Simulation summary

At the EAM (force field) level, W$_{5}$Mo$_{2}$ [Fmmm] (under uniaxial strain of +2.4% in the [010] direction) shows a ΔE vs. the undeformed cell of 10.64 meV/atom and an applied uniaxial stress (σ > 0 for tension) of 9.012 GPa.
At the RPBE level, PbCd2S3 [Cc] (-1.2% uniaxial strain along [010]) shows a calculated bandgap of 1.96 eV.
According to DFT-PBE, MnNiSb$_{6}$ [C2/m] has a lattice constant a of 13.02 Å, a cell parameter along the b axis of 9.273 Å, a c of 9.251 Å and a conventional-cell β of 134.7 deg.
According to DFT-PBEsol, CuInSn2P4 [I-4] (+3.6% shear strain between [100] and [001]) has a ΔE vs. the undeformed cell of 4.671 meV/atom and a τ of 1.798 GPa.
At the DFT-PBEsol level, ZrNbC$_{2}$ [P4/mmm] shows a bulk modulus of 278 GPa.
At the PET-MAD-S 1.6 (machine-learned potential) level, HgSiBi$_{2}$ [P3m1] shows a mean atomic volume of 34.9 Å³ per atom.
At the WC level, Li$_{4}$AsH [I4$_{1}$/a] shows a lowest q = 0 optical phonon frequency ν$_{opt}$ (minus sign if imaginary) of 69.33 cm⁻¹.
According to revTPSS, CdGeS2 [I4/mcm] has a calculated bandgap of 0.00 eV.